Simulation summary

α-cristobalite SiO2(101) with 4.9 single silanols per nm², C atom (in C3H8Si; bonded to 2 H and Si) of the adsorbed product of the step O-SiMe3* + H → O-SiMe2(CH2)* + H2 (earlier: SiMe3(NMe2) binds at O-H and loses NMe2 as HNMe2), coverage 0.61 per nm² by PBEsol ΔSCF on r2SCAN+rVV10 geometries (remark: its lab check passed, but had no case like this; the product may have lower forms; less sure, as electrons probably drifted into a level that the hole pulls down; about the mean of a spin-split line) → C 1s XPS peak position on a binding-energy scale zeroed at the adsorbate-free surface's vacuum level and calibrated with one measured line 290.46 eV